Calculated properties

## cubic CsSrBr3 (space group Pm-3m)
r²SCAN+rVV10 results
net moment: 0.0 μB/atom

## HgGaS2Cl (space group Pnnm)
r²SCAN+rVV10 results
volume: 24 Å³/atom

## Co9Ge4B2 (space group I-42m)
r2SCAN meta-GGA results
volume: 11 Å³/atom

## O3-LiCrO2, ion: O, by: vacancy, directions: 1
a search for hops corrected in HSE06 (with a learned potential, which alone relaxed some or all structures) results
remark: here with no correction for the supercell's size
migration barrier for O by vacancies along the easiest path, by HSE06: 1.96 eV

## MgTiNb7Ge4C6 (space group Pm)
r2SCAN meta-GGA results
net moment: 0.0 μB/atom

## NiAs-type VP
r²SCAN+rVV10 results
bulk modulus: 125 GPa

## AgCu2Se2 (space group P-42_1m)
r2SCAN meta-GGA results
energy of formation: -0.2 eV/atom

## ZrSiO (201) (space group P4/nmm)
r2SCAN meta-GGA results
surface energy: 1.2 J/m2

## FeAsO4 (space group P3_121)
HSE06 hybrid DFT results
calculated band gap: 4.5 eV

## LaZn3As3 (space group R-3)
r2SCAN meta-GGA results
shear modulus: 36 GPa
Young's modulus: 91 GPa

## W3Ni2Ir3 (space group Amm2)
r2SCAN meta-GGA results
density: 18.64 g/cm³
energy above competing phases: 77 meV/atom
cohesive energy: 7.00 eV/atom
states at Fermi level: 0.72 per eV per atom

## PdTi2O6 (space group P4_2/mnm)
r2SCAN meta-GGA results
density: 5.23 g/cm³
energy above competing phases: 31 meV/atom
cohesive energy: 5.73 eV/atom

## Sc2CuS (010) (space group Cmcm)
r²SCAN+rVV10 results
work function: 3.3 eV

## FeTi3TaO10 (space group P4_2nm)
r²SCAN+U results
calculated band gap: 2.4 eV

## Rb2W2O7 (space group C2/c)
r2SCAN meta-GGA results
electronic permittivity by r2SCAN: 2.59

## MgAl2SiO6 (space group Cmcm)
r2SCAN meta-GGA results
energy of formation: -3.2 eV/atom